First-principles data

Task: estimate the PET-MAD-S 1.6 (machine-learned potential) result for Ag₃In₂ [R3̄m, rhombohedral].
Answer: ΔH_f 0.02 eV atom⁻¹

Q: What does r2SCAN+D3(BJ) give for Hf2ZrS4Se2 [C2/m]?
A: The hole conductivity effective mass (directional harmonic mean) is 0.716 m0.

Task: estimate the DFT (PBEsol) result for a Fe atom occupying a Sc lattice site (Fe_Sc) in ScBiO₃ [R3c, rhombohedral] (1 in 6) (remark: doubtful: it includes the strain energy of another functional's geometry).
Answer: substitution energy E_sub 6.03 eV

Task: estimate the DFT (PBEsol) result for K3AuSi4 [Pmmn].
Answer: cell volume per atom 28.5 Å³ per atom

Task: estimate the DFT (PBE) result for Sn₄Si₃GeO₁₆ [Imm2, orthorhombic].
Answer: average electron effective mass 0.24 m0

Q: What does DFT (PBEsol) give for the (010) surface of HfZrPdPtSi2 [Pmc21] (22.6 Å film)?
A: The WF is 3.67 eV.

Q: What does BLYP give for a neutral C vacancy (site 3 of 4) in Si5C4Ge [Cm] (30-atom cell, from the pure elements) (remark: doubtful: it includes the strain energy of another functional's geometry)?
A: The defect formation enthalpy ΔH_f is 2.57 eV.

When HfS2 (P-3m1) is measured, a = 3.625, c = 5.846 Å (CdI2 type) and the density is 6 g/cm³ (hexagonal).
Q: What does r2SCAN+D3(BJ) give for CdI2-type HfS₂?
A: The a-axis length is 3.620 Å, the lattice parameter c is 5.864 Å, the density is 6.053 g/cm³, the mean nearest-neighbor separation is 2.534 Å and the average interlayer spacing is 5.864 Å.

Q: What does MACE-MPA-0 (machine-learned potential) give for a neutral Al-site vacancy (V_Al) (site 5 of 5) in Al₅GaAs₂Sb₄ [C2, monoclinic] (36-atom cell, from the pure elements)?
A: The defect formation enthalpy ΔH_f is 1.91 eV.

Task: estimate the HSEsol result for the (001) facet of Si-I (17.8 Å film, hydrogen-capped).
Answer: electron affinity (EA) 3.79 eV

Q: What does PBE+D3(BJ) give for a nanosheet of MgAl₂H₈ [P3̄m1, trigonal] (1 layer)?
A: The electron affinity (EA) is 3.14 eV.

Q: What does HSE06@PBE give for a nanosheet of HfZrO₃Te [Pmm2, orthorhombic] (2 layers) (remark: doubtful)?
A: The ionization potential is 5.07 eV.